DFT results

At the rev-vdW-DF2 level, Mg3Pt6CoNi2 (space group C2/m) (remark: doubtful: it includes the strain energy of another functional's geometry) shows a mixing energy relative to MgPt2Ni and MgPt2Co in the Cmmm structure of 0.822 meV per atom.